Computed values

Cu5 In1 Ni6 (space group P2/m)
functional: r2SCAN meta-GGA
average QTAIM atomic volume of Ni: 11.5 Å3
average QTAIM atomic volume of Cu: 11.2 Å3
average QTAIM atomic volume of In: 13.9 Å3

Li6PuO6 (space group R-3m)
functional: r2SCAN meta-GGA
density-of-states mass of conduction electrons: 50 m0
effective DOS N_c (T = 300 K): 8.8e+21 cm⁻³
CB1–CB2 separation within the CBM spin channel: 0.00 eV
density of states effective mass of holes: 24 m0
N_v at room temperature: 2.9e+21 cm⁻³
VB1–VB2 splitting in the spin channel of the VBM: 0.88 eV

K1 Nd1 O8 W2 (space group C2/m)
functional: r2SCAN shifted to the HSE06 gap
refractive index n for 589 nm light polarised normal to (001): 2.06
n (E ∥ b, λ = 589 nm): 2.07
real part of the refractive index for E ∥ a at 589 nm: 2.08
experimental value: K1 Nd1 O8 W2 (C2/c): refractive index = 1.857 (at 589 nm)

ZrTiPd2Cu2In2 (space group P-4m2)
functional: r2SCAN meta-GGA
average QTAIM atomic volume of Zr: 14.1 Å3
average QTAIM atomic volume of Ti: 10.8 Å3
average QTAIM atomic volume of Pd: 20.1 Å3
average QTAIM atomic volume of Cu: 15.3 Å3
average QTAIM atomic volume of In: 17.8 Å3